First-principles data

[r²SCAN] SnHgS2 (space group P-3m1), Ge substituting for Sn, 1 in 9: substitution energy = 0.84 eV
[r²SCAN] indium monobismuthide (space group P4/nmm, tetragonal), tellurium substitutional on bismuth (Te_Bi), 1/16 substitution (remark: doubtful: it relaxed to a cell whose proportions differ from the given one's by over 8%): substitution energy = -0.69 eV
[HSE06] face-centered cubic cobalt metal, substitutional indium impurity (In_Co), 1/27 substitution (remark: doubtful: it includes the strain energy of another functional's geometry): substitution energy = 0.81 eV
[PBEsol] Sc4CSn2 (space group I4/mmm, tetragonal), nitrogen substitutional on carbon (N_C), 1/5 substitution: substitution energy = -2.26 eV
[PBEsol] Sc3InS (scandium indium sulfide) (space group R-3m, rhombohedral), germanium substitutional on indium (Ge_In), 1/7 substitution: substitution energy = 0.40 eV
[r²SCAN+D3(BJ)] h-TiAl2, sodium substitutional on titanium (Na_Ti), 1/12 substitution (remark: doubtful: it includes the strain energy of another functional's geometry): substitution energy = 2.66 eV
[r²SCAN+SOC] Ti-Mo compound TiMo2 (space group I4/mmm, tetragonal), hafnium substitutional on titanium (Hf_Ti), 1/9 substitution (remark: doubtful: it includes the strain energy of another functional's geometry): substitution energy = 0.23 eV
[SevenNet-l3i5 (machine-learned potential)] alpha-stannous sulfide, molybdenum substitutional on tin (Mo_Sn), 1/16 substitution: substitution energy = 1.15 eV